monoclinic HfO$_2$ with a fluorinated (001) face carrying bridging fluorine at an areal density of 7.6 nm⁻², surface Hf atom (bonded to 5 O and 2 F, and to N of the adsorbate; 1.3 Å below the adsorbate-free surface's top heavy atom) beside intact adsorbed N2H4, at a coverage of 0.95/nm² / HSE06 ΔSCF on r²SCAN+rVV10 geometries (remark: its lab check passed, but had no case like this; one of several forms of this termination; the surface is metastable, as it has a lower form; less sure for a transition metal in a compound) / ΔE$_B$(Hf 4f7/2) relative to the substrate line 0.41 eV